DFT results

GGA-PBEsol gives the (010) surface of BaCuBiSe3 [P21/m] (8.3 Å film) an ionization energy of 4.5 eV. GGA-PBEsol predicts that the Te(Bi) defect (site 2 of 2) in trigonal ordered Rb0.5K0.5SnBi [P3m1] (1 out of 8) (remark: doubtful) has a substitution energy of -0.3 eV. GGA-PBEsol gives monoclinic Ca2GaAl2 [C2/m] a density of states within about 0.4 eV of the Fermi level of 0.476 states/eV per atom. PET-OMat-S (machine-learned potential) predicts that Mg2RuIrZn2 [Pm] has a volume of 15 Å³ per atom.